Calculated properties

r2SCAN predicts that Nb3Co [Pm-3n] has a DOS within ~0.2 eV of EF of 0.727 states/eV per atom.
HSE06 predicts that SnGe7 [R3] has a DOS within ~0.2 eV of EF of 0.131 states/eV per atom.
r2SCAN gives W3In [Pm-3n] a DOS within ~0.2 eV of EF of 0.415 states/eV per atom.
r2SCAN predicts that CdY2Ag [P4/mmm] has a DOS within ~0.2 eV of EF of 0.747 states/eV per atom and an average vF of 3.761 10⁵ m/s.